Calculated properties

r2SCAN meta-GGA predicts that Na₉GdSi₄S₁₂ (#5) has a hole effective mass at 15° from [101] of 2.3 m0, a mh* along b of 6.1 m0 and a hole effective mass at 26° from [101̄] of 8.7 m0. r2SCAN meta-GGA gives ScCu₅ (#191) a Re εr at 633 nm wavelength of -6.2 and an imaginary part of the dielectric function at 633 nm of 13.